First-principles data

formula, symmetry, system, theory, rigidity modulus [GPa], Young's modulus [GPa]
hexagonal BSi2Ta3Ti3, P-62m, treated as non-magnetic, r2SCAN, 99, 252